Calculated properties

formula, case, theory, remark, result
the reaction C2H2* → 2 CH* on Rh(111) precovered with 23.8 B per nm², 1.01 nm² cell, rev-vdW-DF2, "this method missed its lab check on clean surfaces' barriers; the layer has a lower arrangement that the search missed; the surface itself rearranges; counts from the reactant's rearranged layer; the top may be too high, as its layer is in a higher form than the reactant's", saddle-point energy with respect to the gaseous reactant -2.42 eV
first intermediate of Si–O bond scission in SiF3-OSi(OH)2F (SiO2 cluster model) by H3PO4 in water, "3 further explicit waters, etchant at 1 mol/L, associative path; at this point: adduct", B3LYP-D4/C-PCM, -, internuclear distance of the scissile Si–O bond to the leaving group 1.644 Å